Calculated properties

| Crystal | Symmetry | System | Theory | Remark | Result |
|---|---|---|---|---|---|
| Ba-substituted polar orthorhombic ZrO2 with Ba on 6.25% of cation sites and 3.12% of the O sites vacant to compensate it | - | +2% biaxial strain relative to the polar phase's (111) plane, lowest-energy orientation for this phase, one Zr30Ba2O62 SQS cell | r2SCAN | not checked against measurements; the best-oriented polar phase is strongly distorted | computed band gap (counting any defect levels) 4.11 eV |
| RhSi | Pnma | Nb on the Si site, rich limits from the elemental reference phases or the onset of spontaneous vacancy formation, neglecting secondary compound phases | r2SCAN | not checked against measurements | solution energy (Rh-rich, Nb from bulk Nb) 0.65 eV; solution energy (Si-rich, Nb from bulk Nb) 2.35 eV |
| hydroxylated α-Al2O3(0001), with 15.3 bridging OH per nm² | - | band of the symmetric Ru-C stretch of C bonded to O and Ru (mixed with the skeletal bend at C bonded to O and Ru; one mode per cell) at the reacting site after the step Ru(chd)(CO)3 → Ru(chd)(CO)2* + CO (chd = 1,3-cyclohexadiene), 1.4 nm² cell | PBEsol | the product may have lower forms | mean length of the stretching bonds 1.868 Å |
| gas-phase ion-pair formation e⁻ + MgCp(tBu) → MgCp⁻ + tBu⁺ + e⁻ | - | - | PBE0-D3(BJ)//ωB97X-D3(BJ) | not checked against measurements | thermochemical threshold energy at 0 K 7.74 eV |
| amorphous mixed oxide of indium, gallium and zinc in the atomic proportions 1:3:2 | - | O atom (neighbours Ga at 1.86 Å (which has 5 O), In at 2.03 Å (5 O), In at 2.20 Å (6 O)), non-defective cell, melt-quench realization 5, spectrum broadened by 1 eV, photon energies calibrated using the experimental ZnO peak | r2SCAN with a full core hole | such values missed their lab check; a learned potential made the glass | onset of the O K-edge absorption (where the cross-section reaches 0.25 Mb) 531.63 eV; centroid of the O K-edge absorption (over 528 to 548 eV) 538.84 eV; peak energy of the O K-edge absorption (1st of 3 peaks) 533.2 eV; peak energy of the O K-edge absorption (2nd of 3 peaks) 538.5 eV; peak energy of the O K-edge absorption (3rd of 3 peaks) 541.3 eV |
| wurtzite AlN | P63mc | Be on Al's site next to Y on Al's site, charge -1 | r2SCAN | such values missed their lab check | initial-state N 1s binding-energy shift from the perfect crystal (one atom 1.3 Å from the defect's centre) -1.42 eV; initial-state N 1s binding-energy shift from the perfect crystal (one atom 1.9 Å from the defect's centre) -0.46 eV; initial-state N 1s binding-energy shift from the perfect crystal (mean over 2 atoms 2.8 Å from the defect's centre) -0.99 eV; initial-state N 1s binding-energy shift from the perfect crystal (mean over 2 atoms 2.9 Å from the defect's centre) -0.90 eV; initial-state N 1s binding-energy shift from the perfect crystal (one atom 3.5 Å from the defect's centre) -0.66 eV |
| amorphous mixed oxide of indium, gallium and zinc in the atomic proportions 1:1:2 | - | O atom (bonded to 1 Ga and 3 Zn; 3.02 Å from the defect) at an O vacancy (charge 0; the missing O was bonded to 2 Ga and 1 Zn; nearest metals Zn at 1.5 Å, Ga at 1.8 Å, Ga at 2.1 Å, Zn at 3.1 Å and Zn at 3.3 Å) | r2SCAN | such values missed their lab check; a learned potential made the glass; includes a lasting rearrangement of the glass | quadrupole coupling C_Q of ¹⁷O 3.14 MHz; field-gradient asymmetry η 0.34 |
| In-Ga-O in the amorphous phase (In:Ga at. ratio 1:2) | - | Ga atom (bonded to 4 O at 1.83 to 1.87 Å), melt-quench model no. 5, without defects | LAK on r2SCAN geometries | such values missed their lab check; a learned potential made the glass | quadrupole coupling C_Q of ⁷¹Ga 26.3 MHz |
| (101) α-cristobalite SiO2 bearing 4.9 NH2 groups per nm² | - | etch step (*O)3Si(OH) + H2O(g) → (*O)2Si(OH)2 + *OH (H2O breaking the Si-O back bond), cell area 1.63 nm² | RPBE//r2SCAN+rVV10 | not checked against measurements; the surface is metastable, as it has a lower form | adsorption energy before reaction (negative if bound) -0.25 eV; reaction energy (from the separated reactants to the product) 0.41 eV |
| amorphous mixed oxide of indium, gallium and zinc in the atomic proportions 10:1:1 | - | O atom (bonded to 3 In at 2.11 to 2.27 Å), melt-quench model no. 7, without defects | LAK on r2SCAN geometries | such values missed their lab check; a learned potential made the glass | quadrupole coupling C_Q of ¹⁷O -2.93 MHz |
| GaF3(01-12) at its fivefold site | - | reaction Ga* + 3 F* + 2 iPrOH(g) → Ga vacancy + GaF(OiPr)2(g) + 2 HF(g) at a top Ga atom (originally bonded to 5 F), 2.01 nm² cell | HSE06-D3(BJ)//r2SCAN+rVV10 | r2SCAN+rVV10 missed its lab check on which materials etch | overall reaction energy per atom removed 4.59 eV |
| Hg(C3H2O4)2(H2O)2²⁻ (aq) | - | trigonal bipyramidal, singlet, ligand bound by 3 carboxyl O; ligand, in any protonation state: malonate | B3LYP-D4/C-PCM with 12 explicit outer waters | - | mean bond length from Hg to the ligand's carboxyl O 2.272 Å; mean bond length from Hg to water 2.531 Å; number of hydrogen bonds donated to the outer waters 3; number of hydrogen bonds accepted from the outer waters 10 |